First-principles data

As-doped wurtzite Al0.67Sc0.33N (8.33% anion substitution), unstressed, disorder represented by a single Al32Sc16N44As4 quasirandom cell by DFT (LDA) (remark: the same calculation in r2SCAN+rVV10 missed its lab check) => kt2 (electromechanical coupling) 10.3 %
reaction NiCp2* + O* → Ni(Cp)* + cyclo[CH(O)CHCHCHCH]* on Ni(111) by RPBE//rev-vdW-DF2 (remark: this method puts whole depositions too far uphill) => surface reaction energy ΔE, each adsorbate in its own cell -0.46 eV
reaction Al(EtCp)* → Al* + (EtCp)* on Al-terminated NiAl(100) by harmonic transition-state theory on r2SCAN+rVV10//rev-vdW-DF2 (remark: the same calculation in rev-vdW-DF2 missed its lab check on barriers; the barrier may be far too high, as the path may not begin at the reactant's lowest pose) => log10 of the reverse rate constant in s⁻¹ at 300 °C, per site at unit coverages -1.5, log10 of the reactive uptake coefficient per gas-surface collision at T = 300 °C 0.0
Y_Ti in a-Ti47N33O20, unweighted average over sites by PBEsol on r2SCAN geometries (remark: not checked against measurements; a learned potential made the glass; sites were chosen for an easy hop of the host's atom) => solute–vacancy binding energy for an adjacent Ti vacancy (positive = attraction) 0.34 eV, E_m (hop into adjacent Ti vacancy) 0.49 eV, vacancy-hop activation energy relative to Ti self-diffusion (migration barrier difference minus binding energy) -0.89 eV
the aqueous half-reaction [WO2F4]²⁻ + e⁻ ⇌ [WO2F4]³⁻ by LC-ωPBE-D3(BJ)/SMD//B3LYP-D4 with no outer waters and a literature proton hydration energy (remark: the same calculation in ωB97M-V/SMD missed its lab check; the method's mean absolute error on like measurements is 0.44 V) => standard electrode potential vs SHE -2.01 V
aqueous-phase attack of the OH⁻ ion that cleaves the Si–N bond of SiF3-NHSiH3 (a cluster representing silicon nitride), no added explicit waters, c(etchant) = 1 mol dm⁻³, via an associative pathway by ωB97M-V/C-PCM//B3LYP-D4 (remark: this method missed its lab check; the change with temperature is unreliable; with so few waters the barrier may be far off; ωB97M-V's Si-N barriers are far below those from measured etch rates) => base-10 logarithm of the per-bond Eyring rate in s⁻¹ at 80 °C and an etchant concentration of 1 mol L⁻¹ -5.2
freestanding (101)-oriented Hf0.5Zr0.5O2 thin film 8 cation layers thick, cut from the ferroelectric orthorhombic Pca2_1 phase, polarization along c, alternating Hf and Zr planes, biaxially strained by -3%, passivated with 1 OH⁻ (positive face) and 1 H⁺ (negative face) per 35 Å² cell by r2SCAN+rVV10 (remark: not checked against measurements; the bare film is only metastable; sensitive to the arrangement of H) => change in ionization potential relative to the bare film (from the bulk VBM, averaged over both surfaces) -0.41 eV
a single Zn adatom at an A step (with a square microfacet) of Al(111) by transition-state theory on RPBE with r2SCAN+rVV10's prefactor (remark: the same calculation in r2SCAN+rVV10 missed its lab check on barriers) => Γ_hop per path for step descent at 25 °C 4.2e+10 s⁻¹, Γ_hop per path for step descent at 100 °C 9e+10 s⁻¹
a single Ir adatom on monolayer 1T-PtSe2 by rev-vdW-DF2 (remark: the same calculation in r2SCAN+rVV10 missed its lab check on barriers; a lower site was missed; the adatom is metastable, as it's lower once it enters or rearranges the surface; it may sink or react before it hops) => E_d (hopping, easiest direction) 0.866 eV
gaseous Si(O)Me, name: methyloxosilicon by binary-encounter-Bethe (BEB) theory on G0W0 levels//ωB97X-D3(BJ) (remark: this method missed its lab check) => peak total electron-impact ionisation cross-section 8.03 Å²
amorphous indium gallium oxide with an atomic In:Ga ratio of 1:2, O atom (of those within 4 Å) whose 1s level changes most at an O vacancy (charge 0) by LAK on r2SCAN geometries (remark: such values missed their lab check; a learned potential made the glass; some sites may ionize in a larger cell; some sites include a lasting rearrangement of the glass) => mean absolute nuclear quadrupole coupling constant C_Q of oxygen-17 across the 3 sites bonded to 2 indium and 2 gallium neighbours 2.37 MHz, mean absolute nuclear quadrupole coupling constant C_Q of oxygen-17 across the 14 sites bonded to 1 indium and 2 gallium neighbours 4.69 MHz
Mg replacing Ga, plus added H, near the interface of an amorphous HfO2 layer on amorphous InGaZnO4, d_int = 3.1 Å (in a-InGaZnO4, from interface #1) by HISS (remark: one site in one model; shallow levels aren't counted; its depth differs with its charge) => stable charge state q at E_F = E_V (amorphous InGaZnO4) 2 e, charge state of lowest formation energy at the conduction band minimum of amorphous InGaZnO4 0.00 e